Calculated properties

| compound | symmetry | theory | result |
|---|---|---|---|
| ScGa7 intermetallic | Fm-3m | r2SCAN | mean Bader basin volume V_Bader of Sc 11.6 Å3; mean Bader basin volume V_Bader of Ga 18.4 Å3 |
| LuRuGa2 intermetallic | P21/m | r2SCAN | unscreened plasma energy of the conduction electrons 3.56 eV; minimum unscreened plasma energy over polarizations 3.20 eV; lowest plasmon energy 16.65 eV; solar absorptivity of the opaque material 46 %; daylight transmittance of a 10 nm film 25 %; bandwidth of hyperbolic dispersion 0.00 eV |
| MgCrTiS4 | Imma | r2SCAN | closest Mg–S contact distance 2.42 Å; closest Cr–S contact distance 2.44 Å; closest Ti–S contact distance 2.48 Å |
| VNi12Sb3 (vanadium nickel antimonide) | P4/mmm | r2SCAN | orbital-resolved DOS at EF for V 3d (eV⁻¹ per V atom) 1.23; orbital-resolved DOS at EF for Ni 3d (eV⁻¹ per Ni atom) 0.73; orbital-resolved DOS at EF for Sb 5s (eV⁻¹ per Sb atom) 0.021; orbital-resolved DOS at EF for Sb 5p (eV⁻¹ per Sb atom) 0.52 |